{"compound": "WSb4", "space_group": "C2/c", "method": "PBEsol", "lowest optical phonon frequency at Γ (imaginary shown as negative) [1/cm]": 52.27}
{"compound": "ordered Sr0.5Ca0.5Sn2O5", "space_group": "P1", "method": "MACE-MPA-0 (machine-learned potential)", "lowest optical phonon frequency at Γ (imaginary shown as negative) [1/cm]": 42.15}
{"compound": "Ag2CuRu2", "space_group": "I4/mmm", "method": "PBEsol", "lowest optical phonon frequency at Γ (imaginary shown as negative) [1/cm]": 85.77}
{"compound": "Ti3Mo5", "space_group": "Imm2", "method": "PET-OMAD-S (machine-learned potential)", "lowest optical phonon frequency at Γ (imaginary shown as negative) [1/cm]": 97.55}
{"compound": "V2RhPd", "space_group": "P4/mmm", "method": "PBEsol", "lowest optical phonon frequency at Γ (imaginary shown as negative) [1/cm]": 106.5}
{"compound": "Ta5Pb", "space_group": "Cmmm", "method": "PET-MAD-S 1.6 (machine-learned potential)", "lowest optical phonon frequency at Γ (imaginary shown as negative) [1/cm]": 55.39}
{"compound": "PdPt4Ni3", "space_group": "I4/mmm", "method": "MACE-MPA-0 (machine-learned potential)", "lowest optical phonon frequency at Γ (imaginary shown as negative) [1/cm]": 75.19}
{"compound": "Pb2Sn2MgS5", "space_group": "R3m", "method": "MACE-MPA-0 (machine-learned potential)", "lowest optical phonon frequency at Γ (imaginary shown as negative) [1/cm]": 29.34}
{"compound": "HgPbTe2", "space_group": "P-4m2", "method": "MACE-MPA-0 (machine-learned potential)", "lowest optical phonon frequency at Γ (imaginary shown as negative) [1/cm]": 22.78}
{"compound": "AlSn2TaO6", "space_group": "Fm-3m", "method": "SevenNet-0 (machine-learned potential)", "lowest optical phonon frequency at Γ (imaginary shown as negative) [1/cm]": -152.4}
{"compound": "MgCdHg2Se4", "space_group": "I-42m", "method": "SevenNet-0 (machine-learned potential)", "lowest optical phonon frequency at Γ (imaginary shown as negative) [1/cm]": 16.92}
{"compound": "Zr2Sn", "space_group": "P63/mmc", "method": "MACE-MPA-0 (machine-learned potential)", "lowest optical phonon frequency at Γ (imaginary shown as negative) [1/cm]": 67.85}